HISS run on RbTe [P6̄2m], V(Rb)[0] (site 1 of 2), supercell size: 36 atoms finished: largest spin moment on one atom = 0.109 μB
PBEsol run on V₆WSi [Pm3̄], Hf(V), sublattice concentration 1/24 finished: substitution energy = 0.94 eV
SG4 run on Rh₅PtAl₆ [Cmmm], V(Al)[0] (next to 6 Al, 1 Pt and 7 Rh), supercell size: 36 atoms finished: density of states within about 0.4 eV of the Fermi level = 0.283 states/eV per atom
PBEsol run on YbCd [Pm-3m], Sn substituting for Cd, 1 in 16 finished: substitution energy = -0.88 eV
optB88-vdW run on InGa₂S₂Se [Cm] (remark: doubtful: it includes the strain energy of another functional's geometry) finished: formation energy = -0.67 eV per atom
LDA run on Bi2Te3-type diindium tritelluride [R3̄m], Ca(In), sublattice concentration 1/14 (remark: doubtful: it includes the strain energy of another functional's geometry) finished: substitution energy = -1.49 eV
HSE06+D3(BJ) run on Zr₂TaSnSe₈ [Pm], 2D slab, 1L finished: density of states within about 0.2 eV of the Fermi level = 0.217 states/eV per atom
r2SCAN run on SrCaRhGa [R3m], (11-20) surface, 8.5 Å film (remark: doubtful) finished: density of states within about 0.2 eV of the Fermi level = 0.620 states/eV per atom